{"formula": "LiNi2ScO4", "sg": "Cmmm", "xc": "r2SCAN meta-GGA", "volumetric mass density [g cm⁻³]": 5.17, "formation energy ΔE_cp relative to the most competing phases [meV/atom]": 29, "cohesive energy [eV/atom]": 5.46}
{"formula": "CoO2", "sg": "R-3m", "xc": "r2SCAN linear response", "magnon band width W_mag (linear-response method) [meV]": 109, "linear-response Curie–Weiss temperature Θ_CW [K]": -116}
{"formula": "chromium orthoniobate (CrNbO4)", "sg": "I4_1md", "xc": "r2SCAN+U", "magnetization M [μ_B/atom]": 0.00}
{"formula": "HgCd2I6", "sg": "I-42m", "xc": "r2SCAN meta-GGA", "magnetization M [μ_B/atom]": 0.00}